Computed values

At the r2SCAN ΔSCF on r2SCAN+rVV10 geometries level, an N atom (in F2N; bonded to 2 F, and to C of the surface) of reacted NF3 (split into CH3F2N (with CH3 from the slab, with no bond to the surface) and F (on Si)) on α-cristobalite SiO2(101) with 2.4 OSiMe3 and 2.4 OH per nm² (coverage 0.61 per nm²) (remark: not checked against measurements; one of several forms of this termination; other products may be lower; less sure, as electrons probably drifted into a level that the hole pulls down) shows a ΔBE(N 1s) vs. gas-phase NF3 (reference N bonded to 3 F) of -5.39 eV and a N 1s final-state shift (screening part only) vs. N bonded to 3 F in NF3(g) of -1.57 eV.
According to r2SCAN ΔSCF, the Mg_Si-P_Si complex in β-Si3N4 (charge -1, atom: N with 1 P at 1.57 Å, 1 Si at 1.70 Å and 1 Mg at 1.98 Å, 1.6 Å from the defect) (remark: such values missed their lab check) has a N 1s BE shift referenced to the same crystallographic site in the pristine host of -0.93 eV, a N 1s core-level shift with respect to the site-averaged pristine bulk value of -0.82 eV, a N 1s initial-state CLS vs. the equivalent site in defect-free bulk of -0.98 eV and a ΔE_B(N 1s) due to final-state effects (vs. the same site in the pristine host) of 0.05 eV.